{"formula": "barium-doped ZrO2 in the polar Pca2_1 phase, Ba on 3.12% of cation sites with compensating V_O on 1.56% of O sites", "case": "(001) film at 0% biaxial strain, one quasi-random Zr31BaO63 cell", "xc": "DFT (PBEsol)", "remark": "not checked against measurements", "mean static permittivity (at fixed strain)": 26.7, "static permittivity normal to the film (at fixed strain)": 28.5, "mean optical permittivity": 5.48, "static permittivity along the long axis a (at fixed strain)": 23.2, "static permittivity along b (at fixed strain)": 28.3, "static permittivity along the polar axis c (at fixed strain)": 28.5}